Computed values

Calculations on an O atom (bonded to 1 Ga and 3 Zn; 3.07 Å from the defect) at an O vacancy holding two H (charge +2; as one H on metal and a hydroxyl; the missing O was bonded to 2 In and 2 Zn; nearest metals Zn at 1.9 Å, Zn at 2.0 Å, In at 2.3 Å, In at 2.7 Å and Ga at 3.5 Å) in amorphous InGaZnO4 with a low mass density of 5.24 g cm⁻³ with HSE06 on r2SCAN geometries (remark: such values missed their lab check; a learned potential made the glass; the sign means little, as η is near 1) yield a ¹⁷O quadrupolar coupling constant C_Q of 3.14 MHz.